Calculated properties

defect complex of Sn_Zn and H near the interface of amorphous Al2O3 on amorphous InGaZn4O7, 6.8 Å into the amorphous InGaZn4O7 from interface 1; HSE06 (remark: one site in one model; the glass itself may hold the carrier; this method missed its lab check); (+3/+1) charge transition level above the VBM of amorphous InGaZn4O7: 2.39 eV
V_O + 2 H near the a-HfO2/a-InGaZn4O7 interface, 0.9 Å into the amorphous InGaZn4O7 from interface 2; r2SCAN (remark: one site in one model; the glass itself may hold the carrier; the passivant doesn't stay bonded at the defect; a nearby site is lower; a lower state of another sort isn't counted; includes a wider rearrangement of the stack; the same calculation in HSE06 missed its lab check); (+4/+2) charge transition level above the VBM of amorphous InGaZn4O7: 0.40 eV